First-principles data

We ran DFT (r2SCAN) on TmCo4B in P6/mmm and found that its absorption of a small sphere in water (400 to 700 nm) is 15 μm²/μm³ and its absorption of a small sphere in water (700 to 1350 nm) is 4.1 μm²/μm³.
We ran DFT (r2SCAN) on La3W2N6 in I4/mmm and found that its absorption of a small sphere in water (400 to 700 nm) is 8.1 μm²/μm³ and its absorption of a small sphere in water (700 to 1350 nm) is 19 μm²/μm³.
We ran DFT (r2SCAN) on YbHg2 in P6/mmm and found that its absorption of a small sphere in water (400 to 700 nm) is 27 μm²/μm³ and its absorption of a small sphere in water (700 to 1350 nm) is 3.7 μm²/μm³.
When NbMo4 in C2/m is calculated with DFT (r2SCAN), the absorption of a small sphere in water (400 to 700 nm) is 9.8 μm²/μm³ and the absorption of a small sphere in water (700 to 1350 nm) is 3.8 μm²/μm³.